First-principles data

bixbyite In₂O₃, defect pair of the oxygen self-interstitial and the oxygen self-interstitial, charge +1, spin 1/2, about C1 symmetry, nucleus: In with 6 O at 2.11 to 2.24 Å, 4.63 Å from the atom with the most spin / DD-PBE0 on HSE06 geometries / quadrupole coupling eQVzz/h of ¹¹⁵In: 143 MHz / net spin on the atom (in its Voronoi cell): 0.000 electrons
free-standing (001) slab of polar orthorhombic (Pca21) HfO₂ with 6 cation layers, P ∥ c, 2 H₂O(ads) per face and 1 H⁺ transferred (+ face → − face) per 26 Å² cell / r2SCAN on r2SCAN+rVV10 geometries (remark: not checked against measurements; sensitive to the arrangement of H) / vacuum level at the polarization's positive face minus that at its negative face: 0.75 eV
stepped Rh(211) with one Rh atom at a depth of 0.7 Å replaced by Cu / RPBE on rescaled rev-vdW-DF2 geometries (remark: the same calculation in rev-vdW-DF2 missed its lab check on pure metals) / substitution energy (Cu taken from solid Cu, Rh returned to solid Rh): -0.07 eV / segregation energy (from the like site 4.5 Å deep, negative if this site is favored): -0.44 eV
single copper atom adsorbed on the Al-terminated (111̄) facet of C2/m-structured CuAl, lowest-energy (1×1) reconstruction found, cell with β = 125° / GGA-PBEsol (remark: not checked against measurements; its lowest form is Cu on Al's site plus Al adatom; a lower form of the defect may exist; this form of the face wouldn't be stable in equilibrium) / effective formation energy (against the bulk, stoichiometric crystal at 300 °C): 0.48 eV
Si–F bond cleavage in SiF* to form Si* and F* on Si-terminated IrSi(011) (axis convention b < a < c) / rev-vdW-DF2 / F-Si distance in the transition state (breaking bond): 1.75 Å / magnitude of the transition state's imaginary frequency (rigid slab): 111 cm-1 / net Bader charge on the adsorbate in the transition state: 0.41 e / zero-point correction to the forward barrier: -0.03 eV
hexagonal LaPd₂Al₃ [P6/mmm, hexagonal], r2SCAN-relaxed structure / LAK / product ρλ of resistivity and mean free path (constant mean free path, along a): 10.7 ×10⁻¹⁶ Ω m² / product ρλ of resistivity and mean free path (constant mean free path, along c): 16.0 ×10⁻¹⁶ Ω m² / product ρλ of resistivity and mean free path (constant mean free path, from the conductivity's mean over directions): 12.0 ×10⁻¹⁶ Ω m²
gas-phase conversion of SiCl₄ to SiCl₃NHC(CH₃)₃ via protonolysis by (CH₃)₃CNH₂ with release of HCl / ωB97M-V//ωB97X-D3(BJ) (remark: this method missed its lab check on activation energies) / activation enthalpy at 298 K (from separated reactants, singlet path): 50.1 kJ/mol
gaseous NO3, name: the neutral radical of the nitrato ligand / ωB97M-V//ωB97X-D3(BJ) / change in the anion's energy on relaxing from the neutral's geometry: -0.38 eV
a 6-atom Pt cluster on monolayer WSe2, unreacted with the surface / HSE06+D3(BJ)//r2SCAN+rVV10 (remark: the same calculation in r2SCAN+rVV10 missed its lab check; the program warned about an electronic state) / energy of the heaped or upright form less the flat-lying form: -1.20 eV
initially clean Si(100)-p(2×2) with buckled dimers after adsorption of 0.8 HCl molecules per nm², surface unit cell of 1.18 nm² / HSE06//r2SCAN+rVV10 (remark: r2SCAN+rVV10 missed its lab check on level shifts) / shift of the vacuum level from the unmodified surface (against the potential deep in the slab): 0.09 eV
tetragonal CuAl₂ [I4/mcm, tetragonal], B trapped at a vacancy of Al, B adjacent to 4 Al and 4 Cu / r²SCAN / Bader charge of B: -1.97 e / Bader volume of B: 17.8 Å³
SiHOC(CH₃)(CHC(CH₃)(O)) on Mo(110) / rev-vdW-DF2 / Si-H bond length within the adsorbate: 1.50 Å
bare Ir(111), surface Ir atom (bonded to 9 Ir, and to Ti of the adsorbate; level with the adsorbate-free surface's top heavy atom; one of 2 alike) beside reacted TiI4 (split into I2Ti (on Ir) and 2 × I (on Ir)), coverage 0.98 per nm² / r2SCAN+rVV10 (remark: other products may be lower) / shortest bond length Ir-Ir: 2.63 Å / longest bond length Ir-Ir: 2.80 Å / bond length Ir-Ti (to the adsorbate): 2.35 Å
CH₃N on Ru(101̄1) / rev-vdW-DF2 (remark: this method missed its lab check) / formation energy (against CH4(g), NH3(g) and H2(g)): -0.32 eV
polar orthorhombic (Pca21) HfO2 with Zr on 25% of the cation sites, with the dopants filling adjacent cation planes in turn, normal to the polar phase's c axis, stress-free, Hf24Zr8O64 cell, uniform polarization reversal with the polar and spacer layers swapping roles / r²SCAN (remark: not checked against measurements) / energy of the reversed state relative to the start, with the dopants left in place: 0.0 meV per formula unit / spontaneous polarization (half the charge switched along c): 52.0 μC/cm²
wurtzite-type AlN with boron substituted on 4.17% of the cation sites, zero pressure, one Al₄₆B₂N₄₈ SQS / r2SCAN+rVV10 (remark: this method missed its lab check) / electromechanical coupling kt²: 6.2 %
the reaction C2H5* → C2H4* + H* on Ni(111) / RPBE//rev-vdW-DF2 / activation barrier from the adsorbed reactant: 0.40 eV
a-Al₂O₃ with a surface OH coverage of 7.2 per nm², reaction HfI4 → HfI3* + I*, A = 1.11 nm², P = 10 Pa / transition-state theory on HSE06-D3(BJ)//r2SCAN+rVV10 (remark: r2SCAN+rVV10 missed its lab check on sticking probabilities; includes a surface proton's move; one patch of a glass that a learned potential made; other bonds change too; the slab has a lower form) / log10 of the rate constant of the reaction from the adsorbed state in s⁻¹ (250 °C): 9.9
an isolated pair of neutral Cl and Cu atoms, lowest electronic state found, head-on collision, by centre-of-mass energy / scalar-relativistic PBE0 (remark: not checked against measurements) / distance of closest approach (at 1000 eV): 0.4907 Å / distance of closest approach (at 3000 eV): 0.3274 Å
rutile SnO2 [P42/mnm], Mg on Sn's site, in its lowest form at each charge / HSEsol (remark: the supercell may bias an open shell's anisotropy; not checked against measurements) / lowest principal value of the elastic dipole (positive if it expands the crystal) (charge -1, Fermi level at the valence band top): -0.2 eV / middle principal value of the elastic dipole (positive if it expands the crystal) (charge -1, Fermi level at the valence band top): 0.9 eV / highest principal value of the elastic dipole (positive if it expands the crystal) (charge -1, Fermi level at the valence band top): 4.7 eV
[Hg(C₅H₇O₂)(H₂O)]⁺ in aqueous solution, linear, singlet, ligand bound by 1 C; ligand, in any protonation state: acetylacetonate / ωB97M-V/SMD//B3LYP-D4 with no outer waters / intrinsic atomic orbital charge on Hg: 1.25 e / intrinsic atomic orbital charge on the acetylacetonate ligand: -0.41 e / intrinsic atomic orbital charge on the water ligand: 0.16 e / intrinsic atomic orbital charge on the most positive H: 0.459 e
the gas-phase dissociative ionization e⁻ + Ru(allyl)Br(CO) → Ru(allyl)Br⁺ + CO + 2 e⁻ / ωB97M-V//ωB97X-D3(BJ) (remark: not checked against measurements; a ground state's spin is unsure) / thermochemical threshold energy at 0 K: 9.68 eV
unimolecular decomposition of NiPr₂(g) to (CH₃)₂CHNC(CH₃)₂(g) and H(g), parent molecule: diisopropylaminyl radical / r2SCAN-D4//ωB97X-D3(BJ) (remark: not checked against measurements) / bond dissociation energy at 0 K: 1.35 eV
gas-phase dissociative electron attachment e⁻ + ZnMe(NMe2) → Zn(NMe2)⁻ + CH3 / r2SCAN-D4//ωB97X-D3(BJ) (remark: not checked against measurements) / thermochemical threshold energy at 0 K: 1.66 eV